a Si dangling bond (backed by three Si) near the interface of Al2O3 on Si(001), 0.5 Å into the Si from interface 2, the lower (001) face of Si against Al2O3, total charge 0, reaction: Si• + H2O → Si-OH + H by RPBE (remark: one path at one site in one model; the released atom ends up bonded, not free; not checked against measurements) → relative energy of the transition state (zero: separated neutral dangling bond and H2O gas molecule) 1.15 eV
near-interface Ga dangling bond with three N back-bonds at SiO2 on both polar faces of Al0.25Ga0.75N, 0.6 Å into the Al0.25Ga0.75N from interface 1, the metal face, (0001), of Al0.25Ga0.75N against SiO2, total charge 0, reaction: Ga• + H2O → Ga-OH + H by HSE06 (remark: one path at one site in one model; the released atom ends up bonded, not free; an end point may not be fully relaxed; may include a change elsewhere in the stack; more than one step, with one saddle converged; not checked against measurements) → relative energy of the transition state (zero: separated neutral dangling bond and H2O gas molecule) 0.51 eV
a Si dangling bond (backed by one Ge, one O and one Si) near the interface of HfO2/SiO2 on Si0.5Ge0.5(001) strained to Si, 0.7 Å into the Si0.5Ge0.5 from interface 1, the upper (001) face of Si0.5Ge0.5 against SiO2, total charge 0, reaction: Si• + H2O → Si-OH + H by LC-ωPBE (remark: one path at one site in one model; the released atom ends up bonded, not free; not checked against measurements) → relative energy of the transition state (zero: separated neutral dangling bond and H2O gas molecule) 0.85 eV
near-interface Ga dangling bond with three N back-bonds at SiO2 on both polar faces of GaN, 0.7 Å into the GaN from interface 1, the Ga face, (0001), of GaN against SiO2, total charge 0, reaction: Ga• + H2O → Ga-OH + H by HISS (remark: one path at one site in one model; the dangling bond's spin starts on another atom; the released atom ends up bonded, not free; more than one step, with one saddle converged; not checked against measurements) → relative energy of the transition state (zero: separated neutral dangling bond and H2O gas molecule) 0.57 eV
SiO2 on Si(110), Si dangling bond (backed by three Si, a centre of the Pb family) near the interface, 0.7 Å into the Si from interface 2, total charge 0, reaction: Si• + H2O → Si-OH + H by r2SCAN (remark: one path at one site in one model; the bonds that change differ from those named; the released atom ends up bonded, not free; not checked against measurements) → relative energy of the transition state (zero: separated neutral dangling bond and H2O gas molecule) 1.06 eV